## Sr2BiSbO2Te3 (Cm)
HSE06 results
formation energy: -1.44 eV/atom

## Nb3WCN3 (P3m1, No. 156)
PBEsol results
remark: without LO-TO splitting
ω_max(Γ): 711 cm-1

## Zr4Co7Ge6 (Im-3m), Sn substituting for Ge, 1 in 12
AM05 results
near-Fermi-level density of states (DOS, window half-width ≈ 0.4 eV): 0.575 states/eV per atom

## intermetallic Zr6MnPb2 (P-62m, No. 189)
HISS results
calculated band gap: 0.00 eV

## intermetallic Ba3MgAg2 (P4/mmm, No. 123)
r2SCAN results
formation energy: -0.16 eV/atom

## indium gallium nitride (In3GaN4) (R-3m, No. 166)
HSE12s results
calculated band gap: 1.46 eV

## ferruccite (sodium borofluoride), (100) face, 6.8 Å thick layer
LDA results
VBM depth below vacuum: 9.72 eV

## Ga4As3Sb (Pmm2, No. 25), As-site Se (Se_{As}) (site 1 of 2), 1/12 substitution
SCAN+rVV10 results
remark: doubtful: it includes the strain energy of another functional's geometry
ΔE_sub: 0.46 eV